- Ga2S3 [I41md]: WC (remark: doubtful: it includes the strain energy of another functional's geometry) formation energy -0.66 eV per atom; vs expt.: Ga2S3 (Cc): formation enthalpy = -122.8 kcal/mol, or -1.065 eV/atom (298 K)
- LaCoAl5 [P4/mmm]: PET-OMat-S (machine-learned potential) formation energy -0.38 eV per atom
- In₂SnTe [I-42d]: DFT-r2SCAN formation energy -0.24 eV per atom
- In₂AlGaS₄ [P1]: PET-OMat-S (machine-learned potential) formation energy -0.69 eV per atom
- MnAu5 [P-62m]: MS-PBEl (remark: doubtful: it includes the strain energy of another functional's geometry) formation energy -0.14 eV per atom
- Sc₃BiSe₄Te₂ [Cm]: DFT-r2SCAN (remark: doubtful: it includes the strain energy of another functional's geometry) formation energy -1.42 eV per atom
- Fe₂BiSbO₈ [Immm]: DFT-HSE06 (remark: not the ground state) formation energy -1.32 eV per atom
- LiMoCl₆ [R-3]: DFT-r2SCAN formation energy -1.26 eV per atom
- Al₂TaNbS₈ [Immm]: DFT-r2SCAN formation energy -1.05 eV per atom
- KAgO₂ [Pmmm]: DFT-PBEsol formation energy -0.72 eV per atom
- CdSnPAs [I2₁2₁2₁]: PET-OMAD-S (machine-learned potential) formation energy -0.08 eV per atom
- Ti4GaC2P [P-6m2]: DFT-r2SCAN formation energy -1.01 eV per atom
- HfGaAs [P4/nmm]: DFT-r2SCAN formation energy -0.65 eV per atom
- Ca₂N₂F [C2/c]: DFT-HSE06 formation energy -1.54 eV per atom
- Hf2RuAl3 [R-3m]: DFT (LDA) formation energy -0.56 eV per atom
- AgC₄N₃ (silver tricyanomethanide) [Ima2]: r2SCAN+D3(BJ) formation energy 0.46 eV per atom
- SrCd₂Ag₃ [P6/mmm]: WC (remark: doubtful: it includes the strain energy of another functional's geometry) formation energy -0.23 eV per atom
- Cs4Au2BiSb [Amm2]: PET-OMat-S (machine-learned potential) formation energy -0.49 eV per atom
- Ta₂VSi₂C₅ [P3m1]: DFT-r2SCAN formation energy -0.10 eV per atom
- Tl₂PdF₃Br [Amm2]: DFT-r2SCAN formation energy -1.51 eV per atom
- AgAlS₂ (silver aluminum sulfide) [P-4m2]: DFT (LDA) (remark: doubtful: it includes the strain energy of another functional's geometry) formation energy -0.79 eV per atom
- Si₂CGe [I-42d]: MS2 (remark: doubtful: it includes the strain energy of another functional's geometry) formation energy 0.14 eV per atom
- Pd₅Pb [R32]: r2SCAN+SOC formation energy -0.18 eV per atom
- LaRu [P6₃/mmc]: MACE-MPA-0 (machine-learned potential) formation energy -0.12 eV per atom